DFT (PBEsol) run on cubic Co3 Ru5 (#229) (remark: doubtful) finished: E_form = 0.47 eV per atom
HSE06 hybrid DFT run on tetragonal Bi1 In2 Se1 (#123) finished: E_form = -0.23 eV per atom
DFT (PBEsol) run on rhombohedral Cu1 In1 O6 Sn2 (#146) finished: E_form = -1.45 eV per atom
RPA@PBEsol run on cubic Fe1 In1 Mn1 V1 (#216) (remark: doubtful: it includes the strain energy of another functional's geometry) finished: E_form = 0.08 eV per atom
DFT (PBEsol) run on orthorhombic Al3 Ta4 Ti1 (#69) finished: E_form = -0.16 eV per atom
MACE-MPA-0 (machine-learned potential) run on tetragonal Al1 Co4 Ir1 Ti2 (#123) finished: E_form = -0.46 eV per atom
r²SCAN-L run on cubic Ag1 F6 Hf1 (#225) finished: E_form = -2.86 eV per atom
DFT-LDA run on monoclinic As1 C1 F5 N2 O1 S2 (#14) (remark: doubtful: it includes the strain energy of another functional's geometry) finished: E_form = -1.30 eV per atom
rev-vdW-DF2 run on monoclinic S4 Se6 Ti5 (#8), Cm order with 50% unlike pairs finished: E_form = -1.28 eV per atom
AM05 run on InP3N4 (Cm) (remark: doubtful: it includes the strain energy of another functional's geometry) finished: E_form = 0.21 eV per atom
SCAN run on Ge2Se5 (C2/m) finished: E_form = -0.05 eV per atom
r²SCAN+rVV10 run on tetragonal Fe2 Ga5 In1 Zr8 (#139) finished: E_form = -0.39 eV per atom
MACE-MPA-0 (machine-learned potential) run on tetragonal Fe1 In5 Rh4 (#123) finished: E_form = -0.29 eV per atom
HSE06 hybrid DFT run on Cs2LiRhF6 (Fm-3m) finished: E_form = -2.54 eV per atom
r2SCAN meta-GGA run on cubic Ag1 Hf1 Rh1 Sn1 (#216) finished: E_form = -0.40 eV per atom
rVV10 run on monoclinic C6H6S4 (#4) finished: E_form = 0.02 eV per atom